diamond cubic Si in Fd-3m, Au on Si's site, charge +1, spin 1, about Cs symmetry, nucleus: Si with 4 Si at 2.34 to 2.37 Å, 3.92 Å from the atom with the most spin by HSE06 hybrid DFT (remark: the ground state is unsure; the isotropic part lacks core polarization) => ²⁹Si principal hyperfine coupling constant (smallest in magnitude) -3.28 MHz, ²⁹Si hyperfine parameter A2 (principal values ordered by magnitude) -3.81 MHz, largest-magnitude principal value of the ²⁹Si hyperfine tensor -9.52 MHz
indium gallium oxide (amorphous, 1 In per 1 Ga), O atom (bonded to 1 In and 2 Ga; to 2 In and 1 Ga without the defect; 2.98 Å from the defect) at an O vacancy holding one H (charge +1; as H on metal; the missing O was bonded to 1 In and 2 Ga; nearest metals Ga at 1.8 Å, Ga at 2.2 Å, In at 2.5 Å, Ga at 2.8 Å and In at 3.6 Å) by HSE06 on r2SCAN geometries (remark: such values missed their lab check; a learned potential made the glass) => ¹⁷O quadrupolar coupling constant C_Q 4.64 MHz
Hf₀.₅Zr₀.₅O₂ (Pca2₁) doped with Ce at 6.25% of the cation sublattice, (001) film, equibiaxial strain +1%, one SQS realization, cell contents Hf₁₅Zr₁₅Ce₂O₆₄ by DFT-LDA (remark: not checked against measurements) => ⟨ε^S⟩, static relative permittivity 25.0, through-thickness static dielectric constant at fixed strain 25.5, ⟨ε∞⟩ 5.50, clamped static relative permittivity along a (long axis) 21.9, strain-clamped static dielectric constant εbb 27.6, static k value along the polar c axis at fixed strain 25.5
a-SiO₂ with 4.1 Si-CH₃ groups/nm², etch step (*O)3Si(CH3) + H2O(g) → (*O)2Si(CH3)(OH) + *OH (H2O breaking the Si-O back bond), Si center with bond distances of 1.62, 1.64 and 1.67 Å to O and 1.85 Å to C before reaction, 1.62 Å bond cleaved, 1.45 nm² simulation cell by r2SCAN+rVV10 (remark: may include the release of crowding strain; one patch of a glass that a learned potential made; one site of one small amorphous model) => product Si-O bond length (new bond) 1.63 angstrom, product O-H bond length (new bond) 0.97 angstrom
Cl on O's site in amorphous Ga-Zn oxide (Ga:Zn = 1:5), at an O site originally bonded to Ga at 1.82 Å, Ga at 1.84 Å, Zn at 1.98 Å by HSE06 hybrid DFT (remark: a learned potential made the glass; not checked against measurements; one site in one model) => reaction energy ΔE for V_O (charge 0) + ½Cl₂ → filled site (charge +1) with EF at the conduction band minimum (negative if favourable) -1.58 eV, reaction energy ΔE for V_O (charge +2) + ½Cl₂ → filled site (charge +1) with EF at the conduction band minimum (negative if favourable) -1.86 eV
non-crystalline In–Ga–Zn oxide with [In]:[Ga]:[Zn] = 2:1:1, O atom (bonded to 1 In and 2 Zn at 1.88 to 2.09 Å), defect-free quenched configuration #3 by LAK on r2SCAN geometries (remark: such values missed their lab check; a learned potential made the glass) => ¹⁷O quadrupolar coupling constant C_Q 3.81 MHz
Si-rich hydrogenated amorphous silicon nitride (a-SiN:H, 13 at.% H, Si₅₂N₅₆H₁₆ supercell), reaction Si-N + NH3 → Si-NH2 + H-N of one molecule with one Si-N bond, at one 1.78 Å bond picked as typical, with the attacked Si bonded to 3 N and 1 Si, and the leaving N to 3 Si at angles of 116° and 122° to the bond, in the product by r2SCAN+rVV10 (remark: the glass is a bond-switching model; the attacked bond doesn't fully break) => distance of the departing nitrogen atom from the attacked silicon atom 2.03 angstrom, Si–N_mol distance at the attacked Si 1.87 angstrom, distance of the transferred hydrogen atom from the molecule's nitrogen atom 2.13 angstrom, distance of the transferred hydrogen atom from the leaving nitrogen atom 1.03 angstrom
Mg substitutional at the Sn site of freestanding single-layer 1T-SnS₂ by r2SCAN+rVV10 (remark: not checked against measurements) => formation energy when neutral (from hcp Mg and α-Sn) 0.01 eV
AbC BcA-stacked parallel PtSe₂-on-HfSe₂ heterobilayer, anion positions in capital letters, lowest plane first, strained to remove the lattice mismatch by rev-vdW-DF2 (remark: not checked against measurements; sensitive to the choice of valence shells) => interlayer sliding energy measured from the AbC AbC registry 30.71 meV per unit cell, perpendicular distance between facing atomic planes of neighbouring layers 3.115 angstrom
gas-phase dissociative ionization e⁻ + AlH(NHtBu) → Al(NHtBu) + H⁺ + 2 e⁻ by r2SCAN-D4//ωB97X-D3(BJ) (remark: not checked against measurements) => thermochemical threshold at 0 K 15.62 eV
uncovered (110) face of tungsten, surface W atom (bonded to H and 10 W, and to S of the adsorbate; 0.1 Å above the adsorbate-free surface's top heavy atom) beside reacted PhSH (split into C6H5S (on W) and H (on W)), coverage = 0.88/nm2 by r2SCAN ΔSCF on r2SCAN+rVV10 geometries (remark: its lab check passed, but had no case like this; other products may be lower) => W 4f7/2 core-level binding energy (CLBE, Fermi-level reference, aligned to one measured peak) 31.33 eV, ΔBE(W 4f7/2) vs. the substrate peak -0.06 eV, W 4f7/2 XPS shift due to initial-state effects, measured from the substrate's own peak 0.10 eV, W 4f7/2 final-state shift vs. the substrate line -0.16 eV
the coincidence interface of Mo(110) with Si-terminated 3C-SiC(111), matched at 6:5 surface cells, rotated by 19.5°, SiC strained by 2.3% and 0.2% by r2SCAN meta-GGA (remark: an idealized interface) => lowest formation energy of an interfacial Mo vacancy (against bulk Mo) 1.10 eV, lowest formation energy of an interfacial Mo interstitial (against bulk Mo) 1.99 eV
bare TiN(100), reaction [C6H4N3]* + Ru(tmm)(CO)3 → [C6H4N3]Ru(tmm)(CO)2* + CO (Ru(tmm)(CO)3 = tricarbonyl(trimethylenemethane)ruthenium) at a full inhibitor layer of benzotriazole (bound by benzotriazole → C6H4N3* + ½ H2; 5.0 per nm²), less one molecule per cell,, 1.78 nm² cell, gas at 10 Pa by transition-state theory on r2SCAN+rVV10 (remark: not checked against measurements; from a constrained structure, not a true saddle; with estimated vibrations) => log10(A / s⁻¹) for the reaction from the adsorbed state at 250 °C 11.3, log10 of the surface reaction rate constant relative to the adsorbed state, k in s⁻¹, T = 250 °C -37.0
Cl in place of Al at the IrAl(110) / TaN(0001) (WC-type, Ta-terminated) coincidence interface, minimum-energy site, areal solute density 1/1.14 nm⁻², commensurate 9:16 surface cells, θ = 5.9°, ε(TaN) = -0.4%, -4.2% by r2SCAN meta-GGA (remark: an idealized interface, with no sites tried inside the TaN) => distance between the chlorine solute and its closest tantalum neighbor 2.32 angstrom, distance between the chlorine solute and its closest iridium neighbor 2.77 angstrom, distance between the chlorine solute and its closest aluminum neighbor 2.89 angstrom, distance between the chlorine solute and its closest nitrogen neighbor 3.10 angstrom, Voronoi volume of the Cl solute 16.0 Å3
fluorinated (1̄11) facet of m-ZrO₂ carrying 18.0 F per square nanometre, reaction Zr(HCOO)* + F* + HCOOH(g) → Zr(HCOO)2* + HF(g) at a top Zr atom (originally bonded to already come out onto the surface, 6.4 Å from its site, and has 6 F), 1.33 nm² cell of a rebuilt version of the surface by ωB97M-V//r2SCAN+rVV10 (remark: not checked against measurements; includes a rearrangement of the surface; the surface has many rebuilt forms, and lower ones may exist; the surface is metastable, as it has a lower form) => energy of reaction for ligand uptake -0.44 eV
polar orthorhombic (Pca21) Hf0.5Zr0.5O2 with Mg on 3.12% of the cation sites and compensating vacancies on 1.56% of the O sites, (111) film at -2% biaxial strain, one quasi-random Zr16Hf15MgO63 cell, uniform polarization reversal through the tetragonal structure by r2SCAN+rVV10 (remark: this method missed its lab check; the tetragonal structure is distorted; real films switch at far lower fields) => intrinsic Ec from the steepest slope of the path (forward) 12.1 MV/cm, intrinsic switching field from the maximum slope of the energy path, backward 8.7 MV/cm
N substituting for O in a stack of orthorhombic Hf₀.₅Zr₀.₅O₂ sandwiched between TiN(111) electrodes, 1.1 Å from the terminating plane of the electrode at interface 1, local bonding 3 Ti + 1 Zr, density per area 6.3×10¹³ cm⁻² by r2SCAN meta-GGA (remark: one site in one model) => number of electrons transferred from the defect to the electrode (Bader) -0.09, d(N–Ti), shortest bond of the N atom 1.98 angstrom, charge state of the N atom by Bader charge partitioning -1.67 e
the aqueous cleavage of the Si-Cl bond of Si(SiH3)3-Cl (a cluster model of silicon after a halogen's etch) by water (helped by NH4⁺), 3 further explicit waters, etchant at 1 mol/L, direct path with no adduct by ωB97M-V/C-PCM//B3LYP-D4 (remark: this method missed its lab check) => Gibbs free energy barrier at 25 °C (largest rise from the reactants or any preceding minimum) 53.1 kJ/mol, log10 k (Eyring, per bond, k in s⁻¹, 25 °C, 1 M etchant) 3.5
4H-carborundum in P6₃mc, no. 186, Sb_C, 4H structure, h site of the C sublattice, defect charge +1, scattering by free carriers omitted, mean over directions by PBEsol (partly with r2SCAN force constants) + T-matrix and Boltzmann transport (remark: the same calculation in r2SCAN missed its lab check on dopants that give free carriers; the defect's scattering is probably a little low; from a small supercell, whose images affect the defect strongly) => defect concentration at which κ_latt(300 K) is 10% below its defect-free value 9.1e+17 cm⁻³, defect concentration at which κ_latt(300 K) is 50% below its defect-free value 3.2e+19 cm⁻³
F at an interstitial site in low-density amorphous InGaZnO₄, ρ = 5.24 g cm⁻³, site occupied as fluoride at defect charge -1, F lying 2.18 Å from one Ga and 2.20 and 2.33 Å from two In cations, electron chemical potential at the CBM, ½F₂ reference state by DD-PBE0 (remark: a learned potential made the glass; not checked against measurements; one site in one model) => E_f (q = -1) -3.32 eV
GeH₄ on a fluorinated β-Ga₂O₃(010) slab with 2.9 terminal and 8.7 bridging F per square nanometre, 0.73 intact molecules per nm² by r2SCAN+rVV10 (remark: the surface is metastable, as it has a lower form) => distortion energy of the surface on adsorption 0.21 eV, adsorbate contribution to the deformation energy 0.10 eV, interaction energy (E_int) of the distorted fragments, adsorbate and surface -0.97 eV, nonlocal correlation contribution to the adsorption energy (dispersion) -0.18 eV, change in zero-point energy upon adsorption 0.06 eV, top harmonic vibrational wavenumber of the adsorbate 2237 cm-1
amorphous Si₃N₄ terminated with 4.3 F atoms and 4.3 NH groups per nm², etch step (*N)3SiF + HF(g) + NH3(g) → (*N)2SiF2 + *NH + NH3(g) (HF breaking the Si-N back bond, with NH3 as the proton's relay), Si site, starting coordination 1 F (1.58 Å) + 3 N (1.73, 1.77, 1.80 Å), rupture of the 1.80 Å bond, lateral cell area 1.16 nm² by r2SCAN+rVV10 (remark: its edge-sharing tetrahedra may be unusually reactive; one patch of a glass that a learned potential made; one site of one small amorphous model; the surface is metastable, as it has a lower form) => product Si-F bond length (new bond) 1.58 angstrom, product N-H bond length (new bond) 1.02 angstrom
fluorosilicate glass (SiOF) with 7 atomic percent fluorine (model composition Si₃₆F₈O₆₈), reaction Si-F + HCl → Si-Cl + HF of one molecule with one Si-F bond, at one 1.58 Å bond picked for a low product, with the attacked Si bonded to 1 F and 3 O, and the leaving F to 1 Si, with the molecule beside it, before it reacts by r2SCAN+rVV10 (remark: the glass is a bond-switching model) => net atomic charge on the attacked Si (Bader) 3.28 e, partial charge (Bader) on the leaving F -0.84 e, Bader charge of the chlorine from the molecule -0.33 e, atoms-in-molecules (AIM) net charge of the transferred hydrogen 0.34 e
CCCH2O adsorbed on Cu(111) by r2SCAN+rVV10//rev-vdW-DF2 (remark: the same calculation in rev-vdW-DF2 missed its lab check) => formation energy relative to CH₄(g), H₂O(g) and H₂(g) 5.60 eV
clean Co(0001) single-crystal surface, ordered monolayer of the alkyne C6H10 (R-C≡CH → RCC* + ½ H2, R = butyl), grafting density 3.81 molecules/nm², 1 per simulation cell by BEEF-vdW on rev-vdW-DF2 geometries (remark: not checked against measurements; uncertain by about 0.2 μB) => change in the ferromagnetic slab's spin magnetic moment on monolayer formation -1.2 μB per molecule
the reaction Al(CH3)2BrCl* + TaBr4* → Ta(CH3)Br4* + Al(CH3)BrCl* on Al-terminated Al3Ta(110) by harmonic transition-state theory on RPBE//rev-vdW-DF2 (remark: only an estimate, as no saddle converged) => log10 k_fwd (s⁻¹ per site, unit coverages) at 200 °C -13.8, log10 k_fwd (s⁻¹ per site, unit coverages) at 300 °C -9.3, log10 k_fwd (s⁻¹ per site, unit coverages) at 400 °C -6.1, log10 of the site-normalized backward rate constant in s⁻¹ at unit coverages, 300 °C -2.5
gas-phase reaction LuCl3 → LuCl2 + Cl by PBE0-D3(BJ) (remark: not checked against measurements) => reaction enthalpy for bond cleavage at 298 K 497.0 kJ/mol, reaction entropy at 298 K and 1 bar 135 J/(mol K)
gaseous ZnO, name: zinc monoxide by r2SCAN-D4//ωB97X-D3(BJ) (remark: this method's mean absolute error is over its lab check's limit; the neutral has a lower form) => adiabatic electron affinity (EA_a) 2.39 eV
amorphous In-Ga oxide (In:Ga = 3:1), In atom (bonded to 5 O; 3.85 Å from the defect) at an O vacancy holding one H (charge -1; as H on metal; the missing O was bonded to 4 In; nearest metals Ga at 1.6 Å, In at 2.2 Å, In at 2.3 Å, In at 2.6 Å and In at 3.7 Å) by LAK on r2SCAN geometries (remark: such values missed their lab check, which had only other elements; a learned potential made the glass; it may ionize in a larger cell; metals trap two of the electrons, and in HSE06 such forms are almost never as stable as charge +1; the sign means little, as η is near 1) => ¹¹⁵In nuclear quadrupole coupling constant (C_Q) -230 MHz
pair of neutral C and Na atoms in vacuum, lowest electronic state found, relative to the separated-atom limit by scalar-relativistic Hartree-Fock (remark: not checked against measurements) => interatomic potential energy U(r) at r = 1.3 Å 8.110 eV, interatomic potential energy U(r) at r = 1.4 Å 5.613 eV, interatomic potential energy U(r) at r = 1.5 Å 3.333 eV, interatomic potential energy U(r) at r = 1.6 Å 1.674 eV, interatomic potential energy U(r) at r = 1.8 Å -0.265 eV, interatomic potential energy U(r) at r = 2 Å -1.077 eV
bare Ru(0001), surface Ru atom (bonded to 9 Ru, and to Cl of the adsorbate; level with the adsorbate-free surface's top heavy atom; one of 8 alike) beside the adsorbed product of the step MoCl4* → MoCl3* + Cl* (earlier: MoCl5 dissociates at its bond to Cl), coverage 0.99 per nm² by r2SCAN+rVV10 (remark: the product may have lower forms) => shortest Ru-Ru bond distance 2.58 angstrom, largest bond length d(Ru–Ru) 2.72 angstrom, interatomic distance of the Ru-Cl bond (substrate to adsorbate) 2.72 angstrom
perovskite phase of AgTaO₃, space group R3̄c, zero stress by DFT (PBEsol) (remark: not checked against measurements) => lowest optical phonon frequency ω(Γ) for the 20-atom cell with no LO-TO correction 13 cm-1, frequency of the hardest optical Γ mode in the 20-atom cell with no LO-TO correction 904 cm-1